crystal; space group; method; ΔH_mix relative to InAs (F-43m) and AlAs (F-43m) [meV/atom]
cubic Al₃InAs₄; P-43m; DFT-LDA; 7.220